first intermediate in the aqueous oxidation of the Ge-Si bond of GeH(SiH3)(OH)-SiH3 (a cluster model of SiGe) by H2O2 with HCl, 3 further explicit waters, etchant at 1 mol/L, its parts already together, multistep oxidation; at this point: with the bond whole by B3LYP-D4/C-PCM -> length of the Ge–Si bond to the leaving group 2.383 Å
the first transition state in the aqueous cleavage of the Ge-Si bond of Ge(OH)F2-SiH3 (a cluster model of SiGe) by HF, 3 further explicit waters, etchant at 1 mol/L, associative path; at this point: Ge-F forms and H transfer by B3LYP-D4/C-PCM -> length of the Ge–Si bond to the leaving group 2.391 Å, magnitude of the unstable-mode frequency 113 cm⁻¹, bond-forming Ge–F distance 2.441 Å, entering group–reaction centre–leaving group angle 77 deg
second transition state in the aqueous oxidation of the Ge-Si bond of GeH2(OH)-SiH3 (a cluster model of SiGe) by H2O2 with NH3, 3 further explicit waters, etchant at 1 mol/L, its parts already together, multistep oxidation; at this point: Ge-O forms, Ge-Si breaks, O-O breaks and 2 H transfers by B3LYP-D4/C-PCM -> length of the Ge–Si bond to the leaving group 2.732 Å, magnitude of the unstable-mode frequency 414 cm⁻¹, bond-forming Ge–O distance 2.611 Å, entering group–reaction centre–leaving group angle 38 deg
transition state in the aqueous cleavage of the Ge-Si bond of GeH3-SiH3 (a cluster model of SiGe) by water (helped by H3PO4), 3 further explicit waters, etchant at 1 mol/L, direct path with no adduct; at this point: Ge-O forms, Ge-Si breaks and 2 H transfers by B3LYP-D4/C-PCM -> length of the Ge–Si bond to the leaving group 3.048 Å, magnitude of the unstable-mode frequency 1306 cm⁻¹, bond-forming Ge–O distance 2.041 Å, entering group–reaction centre–leaving group angle 165 deg